DFT results

formula; space group; system; method; remark; result
splitting of surface-bound C6H6 into surface-bound cyclo[CCHCHCHCHCH] and one H adatom on the (111) face of rhodium; -; -; RPBE//rev-vdW-DF2; not checked against measurements; ΔE_rxn (species adsorbed separately) 0.70 eV
surface-hydroxylated bixbyite-structured Y2O3(111) bearing 3.1 bridge-bonded OH per nm²; -; "Mo atom (in ClMoO2; bonded to 2 O and Cl, and to O of the surface) of the adsorbed product of the step O-H* + MoO2Cl2 → O-MoO2Cl* + HCl, 0.52 nm⁻² coverage"; r²SCAN+rVV10; the product may have lower forms; "shortest Mo–O bond length 1.72 Å; d_max(Mo–O) 1.73 Å; d_Mo-Cl 2.27 Å; r(Mo_ads–O_surf) 1.74 Å; perpendicular height above the outermost heavy atom of the adsorbate-free substrate 1.6 Å"
cubic GaAs; -; Pt atom occupying a Ga lattice site, overall spin moment 0 μB when the defect charge is -1, 1 μB when it is -2; HISS; "the spin is unsure; a lower electronic state was found; such values missed their lab check"; "Eem for electron capture at q = -1 (vertical, if radiative) 0.21 eV; E_opt (vertical), electron photoionization to the conduction band from charge -2 0.70 eV; vertical photoluminescence energy for hole capture at charge -2 1.01 eV; vertical optical ionization energy, hole to the valence band, initial charge state -1 1.51 eV"
bare (0001) surface of α-Al2O3; -; "C atom (in C4H10AlO; bonded to 3 H and C; one of 2 alike) of reacted AlMe2(OiPr) (split into C4H10AlO (on Al and O) and CH3 (on Al)), 0.73 nm⁻² coverage"; r²SCAN ΔSCF on r²SCAN+rVV10 geometries; "not checked against measurements; other products may be lower"; "C 1s binding energy shift relative to C bonded to 3 H and C in gas-phase AlMe2(OiPr) -0.20 eV; initial-state part of the C 1s shift (relative to C bonded to 3 H and C in gaseous AlMe2(OiPr)) 0.69 eV; final-state (screening) part of the C 1s shift (relative to C bonded to 3 H and C in gaseous AlMe2(OiPr)) -0.89 eV"
pristine monoclinic HfO2(001); -; Cl atom (bonded to Mo) of intact adsorbed MoO2Cl2, 0.95 nm⁻² coverage; HSE06 ΔSCF on r²SCAN+rVV10 geometries; "its lab check passed, but had no case like this; the surface is metastable, as it has a lower form; partly dissociated, with a bond stretched by over 18%; at best metastable, as a reacted form is lower; a bond of the surface opens"; chlorine 2p3/2 ionisation energy referred to the adsorbate-free surface's vacuum level after calibration against a single measured line 203.89 eV
the reaction BN(CH3)2* → N(CH3)2* + B* on Mo(111); -; -; harmonic transition-state theory on rev-vdW-DF2; "this method missed its lab check on barriers; a lower minimum than the products' lies just after the saddle"; common logarithm of the rate constant of the back reaction in s⁻¹ per site, at 300 °C and unit coverages 4.9
hydrolysis of Si(OH)F2–OSi(OH)3 (a cluster mimicking SiO2) at the Si–O bond promoted by H3PO4(aq); -; 3 additional explicit water molecules, 1 M etchant, associative mechanism; r²SCAN-D4/SMD//B3LYP-D4; this method missed its lab check; "Gibbs free energy of association of the separated reactants into the reactant complex at 25 °C -7.3 kJ mol⁻¹; free energy of the Si–O bond-forming transition state TS1 relative to the isolated reactants at 25 °C 23.6 kJ mol⁻¹; relative free energy ΔG of the adduct IM1 at 25 °C (separated reactants taken as zero) 8.3 kJ mol⁻¹; free energy of the hydrogen-transfer transition state TS2 with respect to the isolated reactants at 25 °C 15.4 kJ mol⁻¹; ΔG(IM2) relative to isolated reactants (adduct, T = 25 °C) 12.7 kJ mol⁻¹; Gibbs free energy of the third intermediate (adduct) relative to the separated reactants at 25 °C 36.6 kJ mol⁻¹"
Zr2Cu; C2/m; r²SCAN geometry, b < c < a setting; PBEsol + Boltzmann transport with a constant mean free path; not checked against measurements; "transverse ordinary magnetoresistance Δρ/ρ0 (three-axis mean, B × mean free path = 100 T·nm) 2.0 %; transverse ordinary magnetoresistance Δρ/ρ0 (three-axis mean, B × mean free path = 1000 T·nm) 52 %; orbital Δρ/ρ (B ∥ I, three-axis average, Bℓ = 100 T nm) 1.2 %; orbital Δρ/ρ (B ∥ I, three-axis average, Bℓ = 1000 T nm) 29 %"